DFT results

formula	system	functional	result
P42/nmc tetragonal ZrO2, Ca on 3.12% of cation sites, compensating O vacancies on 1.56% of O sites	no applied stress, one SQS realization with cell contents Zr31CaO63	r²SCAN+rVV10	mean Born effective charge of Ca 2.54 e; mean Born effective charge of Zr 5.42 e; mean Born effective charge of O -2.71 e
polar orthorhombic HfO2 (space group 29) with cation-site Ca at 3.12% and compensating O vacancies on 1.56% of the O sublattice	(001) layer biaxially strained by +3%, one Hf31CaO63 quasirandom cell, no configurational averaging	r²SCAN+rVV10	mean Born effective charge of Ca 2.53 e; mean Born effective charge of Hf 5.16 e; mean Born effective charge of O -2.58 e